## ZrAu2Al (P63/mmc)
MACE-MPA-0 (machine-learned potential) results
elastic constant C44: 54.35 GPa
Poisson's ratio (Hill average): 0.319
longitudinal speed of sound in a polycrystal: 4.275 km/s
transverse speed of sound in a polycrystal: 2.204 km/s
elastic Debye temperature: 276.9 K